Mn2Ni2PdCu (I4/mmm) by N12 (remark: doubtful: it includes the strain energy of another functional's geometry) -> ΔH_mix relative to Mn2Pd3Cu (P4/mmm) and Mn2Ni3Cu (P4/mmm) 32.89 meV per atom